We ran LAK on TaNiP [Pnma] (after r2SCAN structural relaxation, unit cell with b < a < c) and found that its ballistic conductance per unit area across the (001) plane is 0.180 ×10¹⁵ S/m², its ballistic conductance per unit area across the (100) plane is 0.171 ×10¹⁵ S/m², its ballistic conductance per unit area across the (010) plane is 0.175 ×10¹⁵ S/m², its ballistic conductance per unit area across the (110) plane is 0.177 ×10¹⁵ S/m², its ballistic conductance per unit area across the (101) plane is 0.182 ×10¹⁵ S/m² and its ballistic conductance per unit area across the (011) plane is 0.176 ×10¹⁵ S/m². We ran r²SCAN+SOC on Y5Pd2In4 [Pbam] (geometry optimized at the r²SCAN level, axis convention c < a < b) and found that its ballistic conductance per unit area across the (001) plane is 0.398 ×10¹⁵ S/m², its ballistic conductance per unit area across the (100) plane is 0.252 ×10¹⁵ S/m², its ballistic conductance per unit area across the (010) plane is 0.180 ×10¹⁵ S/m², its ballistic conductance per unit area across the (110) plane is 0.245 ×10¹⁵ S/m², its ballistic conductance per unit area across the (101) plane is 0.396 ×10¹⁵ S/m² and its ballistic conductance per unit area across the (011) plane is 0.396 ×10¹⁵ S/m². We ran PBEsol on Ta3Al2C [P4_132] (after r2SCAN structural relaxation) and found that its ballistic conductance per unit area across the (001) plane is 0.214 ×10¹⁵ S/m², its ballistic conductance per unit area across the (110) plane is 0.205 ×10¹⁵ S/m² and its ballistic conductance per unit area across the (111) plane is 0.206 ×10¹⁵ S/m². When Mo2Ni6P3 [Pmmn] (r2SCAN cell and atomic positions, with b > c > a) is calculated with r²SCAN+SOC, the ballistic conductance per unit area across the (001) plane is 0.306 ×10¹⁵ S/m², the ballistic conductance per unit area across the (100) plane is 0.385 ×10¹⁵ S/m², the ballistic conductance per unit area across the (010) plane is 0.264 ×10¹⁵ S/m², the ballistic conductance per unit area across the (110) plane is 0.379 ×10¹⁵ S/m², the ballistic conductance per unit area across the (101) plane is 0.373 ×10¹⁵ S/m² and the ballistic conductance per unit area across the (011) plane is 0.304 ×10¹⁵ S/m². We ran LAK on NaLuPd6O8 [Pm-3] (r2SCAN structure) (remark: it has a gap, or nearly one, in some functional, so may be no metal) and found that its ballistic conductance per unit area across the (001) plane is 0.0652 ×10¹⁵ S/m², its ballistic conductance per unit area across the (110) plane is 0.0696 ×10¹⁵ S/m² and its ballistic conductance per unit area across the (111) plane is 0.0698 ×10¹⁵ S/m². When CrB-type YSi [Cmcm] is calculated with RPBE (remark: not checked against measurements), the ballistic conductance per unit area across the (111) plane is 0.516 ×10¹⁵ S/m² and the orientation-averaged ballistic conductance per unit area is 0.422 ×10¹⁵ S/m². When Pd5ZnP [P4/mmm] is calculated with PBEsol (remark: not checked against measurements), the ballistic conductance per unit area across the (001) plane is 0.576 ×10¹⁵ S/m², the ballistic conductance per unit area across the (100) plane is 0.447 ×10¹⁵ S/m², the ballistic conductance per unit area across the (110) plane is 0.488 ×10¹⁵ S/m², the ballistic conductance per unit area across the (101) plane is 0.512 ×10¹⁵ S/m², the ballistic conductance per unit area across the (111) plane is 0.510 ×10¹⁵ S/m² and the orientation-averaged ballistic conductance per unit area is 0.520 ×10¹⁵ S/m². When Ni2VAl [Fm-3m] (after r2SCAN structural relaxation) is calculated with HSE06 (remark: the lattice has imaginary phonons at 295 K in one or more functionals), the ballistic conductance per unit area across the (001) plane is 0.604 ×10¹⁵ S/m², the ballistic conductance per unit area across the (110) plane is 0.643 ×10¹⁵ S/m² and the ballistic conductance per unit area across the (111) plane is 0.673 ×10¹⁵ S/m².